crystal	symmetry	method	result	experiment
Ba5LaPt4	C2/m	r2SCAN	Ba 5d contribution to N(E$_{F}$) in states per eV per Ba atom 0.54; La 5d contribution to N(E$_{F}$) in states per eV per La atom 0.49; La 4f contribution to N(E$_{F}$) in states per eV per La atom 0.055; Pt 5d contribution to N(E$_{F}$) in states per eV per Pt atom 0.043	-
WOCl3	P42/mnm	r2SCAN+U+rVV10	E$_{form}$ -1.34 eV per atom	WOCl3 (phase not stated): formation enthalpy -694.1 kJ/mol (single crystal)
orthorhombic Zn$_{2}$Pd$_{2}$Ba	Fddd	r2SCAN	ε$_{2}$ at 0.5 eV excluding the intraband (Drude) term 58; ε$_{2}$ at 0.75 eV excluding the intraband (Drude) term 31; ε$_{2}$ at 1 eV excluding the intraband (Drude) term 21; ε$_{2}$ at 1.25 eV excluding the intraband (Drude) term 19; ε$_{2}$ at 1.5 eV excluding the intraband (Drude) term 17; ε$_{2}$ at 2 eV excluding the intraband (Drude) term 14	-
orthorhombic RhSrAs$_{2}$	Imm2	r2SCAN	mean Sr Bader volume 18.9 Å³; mean Rh Bader volume 18.2 Å³; mean As Bader volume 25.9 Å³	-
pseudobrookite TiFe$_{2}$O$_{5}$	-	r2SCAN+U	shear modulus G 72.7 GPa; Young's modulus 193 GPa; Poisson's ratio (μ) 0.33; mass per unit volume 4.34 g/cm³; bulk modulus (K) 188 GPa; universal elastic anisotropy index 0.46	density 4.406 g/cm³ (pseudobrookite, X-ray)
monoclinic Y$_{6}$Sb$_{2}$TeSe$_{3}$	C2/m	r2SCAN+rVV10	EFG tensor eigenvalue V$_{zz}$ for Sb 1.63 ×10²¹ V/m²; EFG asymmetry parameter η at the Sb site 0.39; magnitude of C$_{Q}$(Sb) 21.4 MHz; highest NQR transition frequency for Sb 6.25 MHz; EFG tensor eigenvalue V$_{zz}$ for Te 4.35 ×10²¹ V/m²; EFG asymmetry parameter η at the Te site 0.24	-
trigonal NaKTeBr$_{6}$	P312	HSE06	calculated direct band gap 3.23 eV; bandgap calculated with spin–orbit coupling (SOC) 2.83 eV; calculated E$_{g}$^dir (with SOC) 2.87 eV	-
monoclinic Cu$_{2}$(CH$_{4}$N$_{2}$S)(CN)$_{2}$	P2$_{1}$	r2SCAN	electron effective mass along an axis tilted 23 degrees from [10$\bar{1}$] 0.55 m_0; electron m* (∥ b) 0.91 m_0; electron effective mass along an axis tilted 12 degrees from [101] 1.5 m_0	-
orthorhombic MnSbSe$_{3}$	Pnma	r2SCAN+rVV10	average Bader charge of Mn 1.18 e; average Bader charge of Sb 1.00 e; average Bader charge of Se -0.73 e	-
triclinic TaS$_{2}$BrCl	P$\bar{1}$	r2SCAN+rVV10	nearest-neighbour spacing d(S–S) 2.03 Å; minimum tantalum–sulfur bond distance d$_{min}$ 2.47 Å; minimum tantalum–chlorine bond distance d$_{min}$ 2.56 Å; minimum tantalum–bromine bond distance d$_{min}$ 2.72 Å	-
orthorhombic Co$_{2}$La$_{3}$Si$_{2}$	Pbcm	r2SCAN	minimum cobalt–silicon bond distance d$_{min}$ 2.42 Å; minimum lanthanum–cobalt bond distance d$_{min}$ 2.71 Å; minimum lanthanum–silicon bond distance d$_{min}$ 2.95 Å	-
tetragonal Bi$_{3}$Ca$_{4}$Sr$_{2}$F$_{2}$	I4/mmm	r2SCAN+rVV10	resistivity × MFP, worst axis 191 ×10⁻¹⁶ Ω m²	-
trigonal InScZnF$_{6}$	P312	r2SCAN shifted to the HSE06 gap	direct absorption onset at α = 1 μm⁻¹ 5.08 eV; calculated offset of the absorption onset above the band gap 0.20 eV; direct absorption onset at α = 10 μm⁻¹ 5.30 eV; α$_{direct}$ at λ = 589 nm 0.00 per μm; limiting efficiency of a 0.5-micrometre-thick solar cell based on the direct absorption spectrum 0.0 %	-
monoclinic Pa$_{2}$MnCdO$_{8}$	C2	r2SCAN	number of 4d electrons per cadmium atom in filled states 9.9; centroid of the occupied Cd 4d PDOS (E$_{VBM}$ = 0) -6.49 eV; number of 3d electrons per manganese atom in filled states 4.8; centroid of the occupied Mn 3d PDOS (E$_{VBM}$ = 0) -3.01 eV; number of 6d electrons per protactinium atom in filled states 1.5; centroid of the occupied Pa 6d PDOS (E$_{VBM}$ = 0) -3.65 eV	-
monoclinic GaPtBa$_{2}$N	P2$_{1}$/m	r2SCAN+rVV10	position of the reflectivity dip 680 nm; R$_{min}$ at the reflectivity dip 27 %	-
ZrGaSn	Cmcm	r2SCAN	average Bader charge of Zr 1.33 e; average Bader charge of Ga -0.87 e; average Bader charge of Sn -0.46 e	-